crystal; case; functional; remark; result
Pca2_1 HfO₂ (101) slab in vacuum (8 cation layers); polar axis c, with 1 × (3 O replaced by 2 N) on each face per 36 Å² cell, faces named by its polarization as cut; one-shot HSE06 on r2SCAN+rVV10 orbitals and geometries; "not checked against measurements; the film left that phase as it relaxed, and what it became depends on the search"; "surface excess energy per unit area, averaged over the top and bottom surfaces and referenced to the crystal and free NH₃ and H₂O at 0 K 3.406 J m⁻²; relative energy ΔE with the bulk m-phase (P21/c) and isolated NH₃ and H₂O at 0 K as reference states 1038.9 meV per cation; reaction energy per 3 O replaced by 2 N in the bare film, consuming NH₃ and releasing H₂O (negative if favorable) 3.349 eV"
a free-standing (111) film of 5 cation layers cut from polar orthorhombic (Pca21) Hf0.5Zr0.5O2; polar axis c, Hf and Zr in alternate planes, with 1 HCl taken up on each face per 45 Å² cell; r2SCAN+rVV10; "not checked against measurements; includes the effect of the field from its faces' net charge"; "slab energy in excess of the bulk crystal and free HCl at 0 K, divided by the total area of both surfaces 0.960 J m⁻²; energy with respect to the bulk monoclinic (P21/c) phase and isolated HCl at 0 K 310.5 meV per cation; reaction energy per HCl taken up by the bare film (negative if exothermic) -1.991 eV"
Pca2_1 ZrO₂ (001) slab in vacuum (6 cation layers); 1 HCl added per 27 Å² cell on each of the two surfaces, polar c axis, (+) and (−) faces those of the as-cut slab; r2SCAN on r2SCAN+rVV10 geometries; "not checked against measurements; the film left that phase as it relaxed, and what it became depends on the search"; "slab energy in excess of the bulk crystal and free HCl at 0 K, divided by the total area of both surfaces 0.605 J m⁻²; energy with respect to the bulk monoclinic (P21/c) phase and isolated HCl at 0 K 218.0 meV per cation"